Calculated properties

Q: What does r²SCAN+U give for MgVSiO5 (P1)?
A: The bulk modulus B_0 is 130 GPa.

Q: What does r2SCAN give for half-Heusler RuZrSb?
A: The Zr 4d PDOS at E_F (states/eV/Zr atom) is 1.68, the Ru 4d PDOS at E_F (states/eV/Ru atom) is 1.26, the Sb 5s PDOS at E_F (states/eV/Sb atom) is 0.022 and the Sb 5p PDOS at E_F (states/eV/Sb atom) is 0.77.

Task: estimate the r2SCAN result for CuPF₇ (Imma).
Answer: calculated energy band gap 1.6 eV

Task: estimate the r2SCAN result for β-dizirconium oxide phosphate.
Answer: elastic tensor component C11 275 GPa, elastic tensor component C12 61.0 GPa, elastic tensor component C13 74.6 GPa, elastic tensor component C22 302 GPa, elastic tensor component C23 160 GPa and elastic tensor component C33 301 GPa